Calculated properties

rVV10 run on SnPtS4 (P-3m1, no. 164) finished: elastic constant C33 = 33.12 GPa, elastic constant C44 = 13.48 GPa
PBE+D3(BJ) run on ReSSe (P-3m1) finished: elastic constant C33 = 73.96 GPa, elastic constant C44 = 18.36 GPa, Poisson's ratio ν_H in the Hill approximation = 0.266
DFT (LDA) run on Al2AsP (P3m1) finished: elastic constant C33 = 167.0 GPa, elastic constant C44 = 35.91 GPa, Poisson's ratio ν_H in the Hill approximation = 0.269, H_V (empirical estimate) = 6.695 GPa, longitudinal sound velocity v_l (polycrystalline) = 6.684 km/s, polycrystalline transverse sound velocity = 3.758 km/s
DFT (PBE) run on GaYN2 (P3m1, no. 156) finished: elastic constant C33 = 172.5 GPa, elastic constant C44 = 31.17 GPa, Poisson's ratio ν_H in the Hill approximation = 0.356, longitudinal sound velocity v_l (polycrystalline) = 5.741 km/s, polycrystalline transverse sound velocity = 2.711 km/s, Debye temperature from elastic constants = 367.1 K
DFT (PBEsol) run on In2AlP2As (I-4m2) finished: elastic constant C33 = 95.26 GPa, elastic constant C44 = 43.39 GPa, Poisson's ratio ν_H in the Hill approximation = 0.291, H_V (empirical estimate) = 5.044 GPa, longitudinal sound velocity v_l (polycrystalline) = 5.047 km/s, polycrystalline transverse sound velocity = 2.738 km/s
DFT (r2SCAN) run on Sr2InSbO6 (P4/mmm, no. 123), lattice parameters set to Ba2InSbO6 values finished: elastic constant C33 = 199.0 GPa, elastic constant C44 = 35.90 GPa, Poisson's ratio ν_H in the Hill approximation = 0.278
DFT (PBE) run on TlNbC2 (P63mc) finished: elastic constant C33 = 174.9 GPa, elastic constant C44 = 15.97 GPa, Poisson's ratio ν_H in the Hill approximation = 0.350, longitudinal sound velocity v_l (polycrystalline) = 4.266 km/s, polycrystalline transverse sound velocity = 2.048 km/s, Debye temperature from elastic constants = 269.2 K
DFT (PBE) run on CoNi2Ge6 (I4/mmm, no. 139) finished: elastic constant C33 = 148.3 GPa, elastic constant C44 = 35.64 GPa, Poisson's ratio ν_H in the Hill approximation = 0.353, longitudinal sound velocity v_l (polycrystalline) = 4.618 km/s, polycrystalline transverse sound velocity = 2.202 km/s, Debye temperature from elastic constants = 293.1 K
rVV10 run on CaAlSiH (P3m1, no. 156) finished: elastic constant C33 = 62.30 GPa, elastic constant C44 = 34.36 GPa, Poisson's ratio ν_H in the Hill approximation = 0.213, longitudinal sound velocity v_l (polycrystalline) = 6.803 km/s, polycrystalline transverse sound velocity = 4.106 km/s, Debye temperature from elastic constants = 519.5 K
DFT (LDA) run on scandium triiodide (P-31m, no. 162) finished: elastic constant C33 = 24.33 GPa, elastic constant C44 = 5.50 GPa, Poisson's ratio ν_H in the Hill approximation = 0.238
DFT (PBEsol) run on ordered In0.5Ga0.5P (P-4m2, no. 115), lattice parameters set to InGaAs2 values finished: elastic constant C33 = 79.78 GPa, elastic constant C44 = 44.12 GPa, Poisson's ratio ν_H in the Hill approximation = 0.163, longitudinal sound velocity v_l (polycrystalline) = 4.730 km/s, polycrystalline transverse sound velocity = 3.002 km/s, Debye temperature from elastic constants = 334.4 K
r2SCAN+D3(BJ) run on CuAu-ordered GaAs0.5Sb0.5 finished: elastic constant C33 = 112.4 GPa, elastic constant C44 = 46.68 GPa, Poisson's ratio ν_H in the Hill approximation = 0.242, H_V (empirical estimate) = 6.052 GPa, longitudinal sound velocity v_l (polycrystalline) = 4.625 km/s, polycrystalline transverse sound velocity = 2.699 km/s
DFT (PBEsol) run on wurtzite aluminum nitride finished: elastic constant C33 = 357.5 GPa, elastic constant C44 = 110.8 GPa [experiment: C33 390 GPa (wurtzite, 300 K), C44 118 GPa]
DFT (PBE) run on ordered Sr0.5Ba0.5F2 (P4/mmm, no. 123) finished: elastic constant C33 = 103.0 GPa, elastic constant C44 = 24.57 GPa, Poisson's ratio ν_H in the Hill approximation = 0.301, longitudinal sound velocity v_l (polycrystalline) = 4.613 km/s, polycrystalline transverse sound velocity = 2.462 km/s, Debye temperature from elastic constants = 308.4 K
DFT (PBE) run on Cu2InGaO4 (P-3m1) finished: elastic constant C33 = 367.7 GPa, elastic constant C44 = 23.17 GPa, Poisson's ratio ν_H in the Hill approximation = 0.355, longitudinal sound velocity v_l (polycrystalline) = 5.534 km/s, polycrystalline transverse sound velocity = 2.622 km/s, Debye temperature from elastic constants = 374.9 K
DFT (PBEsol) run on ordered Ga0.5Al0.5P (P-4m2, no. 115) finished: elastic constant C33 = 131.1 GPa, elastic constant C44 = 62.88 GPa
DFT (PBEsol) run on Zn2SnGeO6 (R3, no. 146) finished: elastic constant C33 = 282.3 GPa, elastic constant C44 = 82.14 GPa, orientationally averaged effective hole mass (harmonic average) = 2.331 m_0
DFT (LDA) run on 2H-copper indium oxide (P63/mmc, no. 194) finished: elastic constant C33 = 371.3 GPa, elastic constant C44 = 18.14 GPa, Poisson's ratio ν_H in the Hill approximation = 0.379, longitudinal sound velocity v_l (polycrystalline) = 5.495 km/s, polycrystalline transverse sound velocity = 2.425 km/s, Debye temperature from elastic constants = 344.1 K
DFT (r2SCAN) run on Ag3IBr2 (P-3m1) finished: elastic constant C33 = 52.54 GPa, elastic constant C44 = 12.51 GPa
DFT (r2SCAN) run on ScGa2N3 (P3m1, no. 156) finished: elastic constant C33 = 337.1 GPa, elastic constant C44 = 38.78 GPa, Poisson's ratio ν_H in the Hill approximation = 0.329, longitudinal sound velocity v_l (polycrystalline) = 7.184 km/s, polycrystalline transverse sound velocity = 3.626 km/s, Debye temperature from elastic constants = 522.1 K
DFT (PBEsol) run on SrPd5 (P6/mmm, no. 191) finished: elastic constant C33 = 250.3 GPa, elastic constant C44 = 60.44 GPa, Poisson's ratio ν_H in the Hill approximation = 0.308, longitudinal sound velocity v_l (polycrystalline) = 4.661 km/s, polycrystalline transverse sound velocity = 2.456 km/s, Debye temperature from elastic constants = 311.5 K
DFT (PBEsol) run on Sr3BPO3 (P63/mmc, no. 194) finished: elastic constant C33 = 80.88 GPa, elastic constant C44 = 32.42 GPa, Poisson's ratio ν_H in the Hill approximation = 0.226, longitudinal sound velocity v_l (polycrystalline) = 5.377 km/s, polycrystalline transverse sound velocity = 3.198 km/s, Debye temperature from elastic constants = 397.6 K
DFT (PBEsol) run on ThOS (P4/nmm) finished: elastic constant C33 = 201.0 GPa, elastic constant C44 = 69.53 GPa, Poisson's ratio ν_H in the Hill approximation = 0.294, longitudinal sound velocity v_l (polycrystalline) = 5.182 km/s, polycrystalline transverse sound velocity = 2.797 km/s, Debye temperature from elastic constants = 359.5 K
DFT (PBE) run on LaAuTi2O6 (P4/mmm, no. 123) finished: elastic constant C33 = 282.6 GPa, elastic constant C44 = 40.35 GPa
DFT (r2SCAN) run on wurtzite Si0.5Ge0.5 (P63mc, no. 186) finished: elastic constant C33 = 204.0 GPa, elastic constant C44 = 50.26 GPa, Poisson's ratio ν_H in the Hill approximation = 0.203, H_V (empirical estimate) = 9.470 GPa, longitudinal sound velocity v_l (polycrystalline) = 6.571 km/s, polycrystalline transverse sound velocity = 4.010 km/s
DFT (PBEsol) run on ordered In0.5Sc0.5N (P3m1, no. 156) finished: elastic constant C33 = 158.4 GPa, elastic constant C44 = 48.49 GPa
rev-vdW-DF2 run on zirconium oxysulfide (P3m1, no. 156) finished: elastic constant C33 = 35.15 GPa, elastic constant C44 = 12.23 GPa, orientationally averaged effective hole mass (harmonic average) = 0.481 m_0
DFT (PBEsol) run on CsKNb2O6 (P4/mmm, no. 123) finished: elastic constant C33 = 381.6 GPa, elastic constant C44 = 100.4 GPa, Poisson's ratio ν_H in the Hill approximation = 0.238, longitudinal sound velocity v_l (polycrystalline) = 7.744 km/s, polycrystalline transverse sound velocity = 4.543 km/s, Debye temperature from elastic constants = 634.1 K
DFT (PBEsol) run on Sr2HfNbO6 (P4/mmm, no. 123) finished: elastic constant C33 = 361.7 GPa, elastic constant C44 = 66.44 GPa
rVV10 run on 2H-tungsten telluride finished: elastic constant C33 = 50.92 GPa, elastic constant C44 = 17.19 GPa, Poisson's ratio ν_H in the Hill approximation = 0.213
rVV10 run on GeBi2Sb2Te7 (P-3m1, no. 164) finished: elastic constant C33 = 46.79 GPa, elastic constant C44 = 28.48 GPa
DFT (PBEsol) run on sodium yttrium fluoride (R-3m, no. 166) finished: elastic constant C33 = 65.01 GPa, elastic constant C44 = 26.60 GPa, Poisson's ratio ν_H in the Hill approximation = 0.250, longitudinal sound velocity v_l (polycrystalline) = 5.059 km/s, polycrystalline transverse sound velocity = 2.920 km/s, Debye temperature from elastic constants = 402.2 K